formula & case & functional & remark & As 3d core-level binding energy shift from the defect-free crystal [eV] & initial-state contribution to the As 3d core-level shift relative to the perfect crystal [eV] & final-state contribution to the As 3d core-level shift relative to the perfect crystal [eV] \\
\hline
cubic gallium arsenide & point defect V$_{As}$, charge +3, atom: As with 4 Ga at 2.39 to 2.50 Å, 4.1 Å from the defect & r²SCAN ΔSCF & such values missed their lab check; one k-point can split like atoms by about 0.3 eV & 0.77 & 0.78 & -0.01 \\